First-principles data

formula; symmetry; system; theory; softest optical mode frequency at q = 0 (negative if unstable) [cm⁻¹]
MnCo; Pmma; at 8 GPa; r2SCAN meta-GGA; 163.4